{"compound": "RuO2", "space_group": "Pa-3", "method": "GFN1-xTB (tight binding)", "energy relative to the rutile structure [meV/atom]": 88.48}
{"compound": "monoclinic ordered W₀.₂Mo₀.₈S₂", "space_group": "Cm", "system": "+1% equibiaxial strain in (100)", "method": "GFN1-xTB (tight binding)", "remark": "doubtful", "electron effective mass [electron masses]": 0.80}
{"compound": "rhombohedral HfNb₂VC₄", "space_group": "R3m", "method": "LAK", "density of states within about 0.2 eV of the Fermi level [states/eV per atom]": 0.389}
{"compound": "hexagonal RbPb₂AsBr₂", "space_group": "P6̄m2", "method": "PBEsol", "lattice constant a [Å]": 4.284, "lattice constant c [Å]": 12.26, "density [g/cm³]": 6.261, "mean distance to the nearest neighbour [Å]": 3.160}
{"compound": "rhombohedral Pb₂SnTiO₆", "space_group": "R3m", "method": "PBE", "energy relative to the P4/mmm structure [meV/atom]": -28.65}
{"compound": "Tl2FBr", "space_group": "P4/mmm", "method": "SevenNet-0 (machine-learned potential)", "shear modulus (Hill average) [GPa]": 6.47, "Young's modulus (Hill average) [GPa]": 17.56, "elastic constant C11 [GPa]": 28.59, "elastic constant C12 [GPa]": 21.51, "elastic constant C13 [GPa]": 9.78, "elastic constant C33 [GPa]": 44.31}
{"compound": "germanium(IV) sulfide (GeS₂)", "system": "isolated sheet", "method": "HSEsol", "electron affinity [eV]": 3.75}
{"compound": "Fe3NiB2", "space_group": "Fmm2", "system": "+2% biaxial strain in the (001) plane", "method": "PET-OMat-S (machine-learned potential)", "energy relative to the unstrained cell [meV/atom]": 8.910, "mean in-plane stress, positive in tension [GPa]": 7.719}
{"compound": "cubic Li₂NaPb", "space_group": "Fm3̄m", "method": "LDA", "elastic constant C44 [GPa]": 28.56, "Poisson's ratio (Hill average)": 0.225, "longitudinal speed of sound in a polycrystal [km/s]": 3.248, "transverse speed of sound in a polycrystal [km/s]": 1.934, "elastic Debye temperature [K]": 235.1}
{"compound": "cubic Na₃CaLaSe₄", "space_group": "P4̄3m", "method": "PBEsol", "remark": "doubtful", "static dielectric constant": 7.8}
{"compound": "ScInN2", "space_group": "C2/m", "method": "LDA", "formation energy [eV per atom]": -1.34}
{"compound": "rhombohedral TaMnB₄", "space_group": "R3m", "system": "-1% equibiaxial strain in (0001)", "method": "PBE", "computed band gap [eV]": 0.00}